DFT results

MgAu2SiS2Se2 (C2) / PET-MAD-S 1.6 (machine-learned potential) / lowest zone-center optical phonon frequency (negative if imaginary): 42.25 cm⁻¹
MnFe3PtNi3 (Imm2) / DFT (PBEsol) / volume: 11.5 Å^3/atom
CoPt7Ge4 (Pm), +3% (001) biaxial strain / optPBE-vdW / DOS within ~0.4 eV of E_F: 0.410 states/eV per atom
Ti3NbCu2 (P4/mmm) / BLYP / enthalpy of formation: -0.04 eV per atom
CClSb (I4mm), at 1.5 GPa / r²SCAN+D3(BJ) / theoretical band-gap energy: 1.75 eV
CdSnMg2Te4 (I-4) / PET-MAD-S 1.6 (machine-learned potential) / B_0: 34 GPa
AgGaS2 (R-3m) / DFT (PBEsol) / B_0: 73 GPa; vs experiment: AgGaS2 (chalcopyrite, I-42d): bulk modulus 60 GPa
4H-SnS2 (P63mc), uniaxial strain ∥ [11-20]: -2% / HSE06+D3 / volume: 23.2 Å^3/atom